Calculated properties

According to HSE06, a H substitutional on O in wurtzite ZnO (defect charge of +1) (remark: rough, as an atom is too loosely held to be harmonic) has a stretching force constant between H and Zn (the 3 nearest Zn) of -0.7 eV/Å² and a stretching force constant between H and Zn (the 4th nearest Zn) of -1.0 eV/Å².